Computed values

amorphous GaZnO_x (Ga/Zn = 2/1), O atom (bonded to 3 Ga at 1.86 to 2.04 Å), defect-free, quenched sample 7 | r²SCAN with semicore states (remark: such values missed their lab check; a learned potential made the glass) | ¹⁷O QCC (C_Q): 5.90 MHz
amorphous In-Ga-Zn-O (In:Ga:Zn = 2:3:1), O atom (bonded to 1 In and 2 Ga; 3.46 Å from the defect) at interstitial H (charge -1; as a hydroxyl; nearest metals Ga at 2.5 Å, In at 2.6 Å, In at 2.7 Å, In at 3.0 Å and In at 3.2 Å) | LAK on r²SCAN geometries (remark: such values missed their lab check; a learned potential made the glass; it may ionize in a larger cell; metals trap two of the electrons, and in HSE06 such forms are almost never as stable as charge +1) | ¹⁷O QCC (C_Q): 4.15 MHz
amorphous In-Ga-Zn-O (In:Ga:Zn = 2:1:2), O atom (bonded to 1 In, 1 Ga and 1 Zn; 3.30 Å from the defect) at interstitial H (charge +1; as a hydroxyl; nearest metals In at 2.6 Å, Zn at 2.7 Å, In at 2.7 Å, Ga at 2.7 Å and In at 3.0 Å) | LAK on r²SCAN geometries (remark: such values missed their lab check; a learned potential made the glass) | ¹⁷O QCC (C_Q): 4.96 MHz
amorphous In-Zn oxide (In:Zn = 5:1), O atom (bonded to 2 In and 1 Zn; 3.00 Å from the defect) at interstitial H (charge -1; as H on metal; nearest metals In at 1.8 Å, In at 1.9 Å, Zn at 2.2 Å, Zn at 3.5 Å and In at 3.5 Å) | HSE06 on r²SCAN geometries (remark: such values missed their lab check; a learned potential made the glass; usually not the lowest form at this charge) | ¹⁷O QCC (C_Q): 4.15 MHz
InGaZnO₄ in the amorphous phase, O atom (bonded to 3 In and 1 Ga; 2.71 Å from the defect) at an O vacancy with one H 3.5 Å away (charge -1; as H on metal; the missing O was bonded to 3 In and 1 Ga; the metals nearest to the vacant site are In at 1.6 Å, In at 1.8 Å, In at 2.2 Å, Zn at 3.5 Å and Ga at 3.6 Å) | HSE06 on r²SCAN geometries (remark: such values missed their lab check; a learned potential made the glass; metals trap two of the electrons, and in HSE06 such forms are almost never as stable as charge +1) | ¹⁷O QCC (C_Q): 5.23 MHz
amorphous In-Ga-Zn-O (In:Ga:Zn = 2:1:3), O atom (neighbours Ga at 1.84 Å (which has 4 O), In at 2.11 Å (5 O), In at 2.17 Å (5 O); 2.37 Å from the defect) at an O vacancy holding one H (charge +1; as H on metal; the missing O was bonded to 1 In, 1 Ga and 2 Zn; nearest metals Zn at 1.8 Å, Zn at 1.9 Å, In at 2.2 Å, Ga at 2.3 Å and Zn at 3.4 Å) | DFT-r2SCAN (remark: such values missed their lab check; a learned potential made the glass; the sign means little, as η is near 1) | ¹⁷O QCC (C_Q): 2.70 MHz | EFG asymmetry parameter η: 0.90
amorphous InGaO_x (In/Ga = 2/1), O atom (bonded to 2 In and 2 Ga; 3.87 Å from the defect) at an O vacancy holding one H (charge -1; as H on metal; the missing O was bonded to 4 In; nearest metals In at 2.1 Å, In at 2.2 Å, In at 2.3 Å, In at 2.4 Å and Ga at 2.7 Å) | LAK on r²SCAN geometries (remark: such values missed their lab check; a learned potential made the glass; it may ionize in a larger cell; metals trap two of the electrons, and in HSE06 such forms are almost never as stable as charge +1) | ¹⁷O QCC (C_Q): 3.25 MHz
amorphous Ga-Zn oxide (Ga:Zn = 1:2), O atom (neighbours Ga at 1.86 Å (which has 5 O), Zn at 1.97 Å (4 O), Zn at 1.99 Å (4 O), Zn at 2.28 Å (3 O); 2.77 Å from the defect) at interstitial H (charge -1; as H on metal; nearest metals Zn at 1.6 Å, Ga at 2.9 Å, Zn at 3.0 Å, Zn at 3.2 Å and Ga at 3.4 Å) | DFT-r2SCAN (remark: such values missed their lab check; a learned potential made the glass; usually not the lowest form at this charge) | ¹⁷O QCC (C_Q): -3.76 MHz | EFG asymmetry parameter η: 0.11
amorphous InGaO_x (In/Ga = 1/2), O atom (bonded to 2 In and 1 Ga; 2.94 Å from the defect) at an O vacancy (charge 0; the missing O was bonded to 1 In and 2 Ga; nearest metals Ga at 1.2 Å, In at 2.2 Å, Ga at 2.6 Å, Ga at 2.8 Å and Ga at 3.5 Å) | HSE06 on r²SCAN geometries (remark: such values missed their lab check; a learned potential made the glass; the sign means little, as η is near 1) | ¹⁷O QCC (C_Q): -5.13 MHz
amorphous In-Ga-Zn-O (In:Ga:Zn = 10:1:1), O atom (of a hydroxyl; neighbours In at 2.14 Å (which has 5 O), In at 2.20 Å (6 O); H at 0.977 Å; 0.98 Å from the defect) at interstitial H (charge +1; as a hydroxyl; nearest metals In at 2.6 Å, Ga at 2.7 Å, In at 2.7 Å, In at 3.3 Å and In at 3.4 Å) | LAK on r²SCAN geometries (remark: such values missed their lab check; a learned potential made the glass; includes a lasting rearrangement of the glass) | ¹⁷O QCC (C_Q): 6.97 MHz | EFG asymmetry parameter η: 0.71
amorphous GaZnO_x (Ga/Zn = 1/1), O atom (bonded to 2 Ga and 1 Zn; 3.58 Å from the defect) at an O vacancy with one H 2.4 Å away (charge -1; as H on metal; the missing O was bonded to 1 Ga and 2 Zn; the metals nearest to the vacant site are Ga at 1.4 Å, Zn at 1.6 Å, Zn at 1.7 Å, Ga at 3.3 Å and Ga at 3.4 Å) | HSE06 on r²SCAN geometries (remark: such values missed their lab check; a learned potential made the glass; metals trap two of the electrons) | ¹⁷O QCC (C_Q): 4.46 MHz
amorphous In-Ga-Zn-O (In:Ga:Zn = 3:2:1), O atom (neighbours Zn at 1.89 Å (which has 4 O), In at 2.02 Å (4 O), In at 2.11 Å (5 O); 3.56 Å from the defect) at an O vacancy holding one H (charge +1; as H on metal; the missing O was bonded to 1 In, 2 Ga and 1 Zn; nearest metals Ga at 1.8 Å, In at 2.0 Å, Ga at 2.6 Å, Zn at 3.1 Å and Ga at 3.2 Å) | HSE06 on r²SCAN geometries (remark: such values missed their lab check; a learned potential made the glass) | ¹⁷O QCC (C_Q): 4.47 MHz | EFG asymmetry parameter η: 0.73